Ta₂V₂CN₃ (P3m1), neutral H interstitial defect (Hᵢ), 32-atom supercell by vdW-DF2 => density of states within about 0.4 eV of the Fermi level 0.653 states/eV per atom
CdZnGeO4 (Cm), N substituting for O (site 4 of 8), 12.5% N by AM05 => net spin moment of the cell 0.982 μB, largest spin moment on one atom 0.575 μB
Ni₃Al₂ (Fdd2), substitutional Co on the Ni site (Co_Ni) (site 1 of 2), 1/18 substitution by r2SCAN+rVV10 => substitution energy 0.79 eV
NbW₃Mo₂ (Imma), (1 1 0) face, 6.1 Å thin film by HSE06 => work function 3.92 eV